crystal & space group & system & functional & phonon frequency below which 50% of the heat is carried [cm⁻¹] & phonon frequency below which 90% of the heat is carried [cm⁻¹] \\
\hline
o-SiP2 & Pnma & at 600 K & r²SCAN+rVV10 & 83 & 191 \\
BeAs2 & C2/c & at 300 K & DFT (r2SCAN) & 60 & 141 \\
Bi4MgTe7 & P-3m1 & at 300 K & r²SCAN+rVV10 & 26 & 79 \\
chalcopyrite MgSiP2 & - & at 600 K & DFT (r2SCAN) & 72 & 199 \\
TiMg6O8 & Fm-3m & at 300 K & DFT (r2SCAN) & 112 & 288 \\
TbCsSiS4 & P212121 & at 600 K & r²SCAN+rVV10 & 36 & 142 \\
IrO2F & Cc & at 300 K & DFT (r2SCAN) & 71 & 130 \\
ordered Mg0.5Hg0.25Zn0.25S & I-42m & at 300 K & DFT (r2SCAN) & 31 & 144 \\
RbAgZrSeS2 & P21/m & at 300 K & r²SCAN+rVV10 & 30 & 139 \\
Na2BaMgP2O8 & P-3 & at 300 K & DFT (r2SCAN) & 65 & 237 \\
AgLaO2 & P63/mmc & at 600 K & DFT (r2SCAN) & 42 & 137 \\
K2Co(CO3)2·4H2O & P21/c & at 300 K & r²SCAN+U+rVV10 & 43 & 154 \\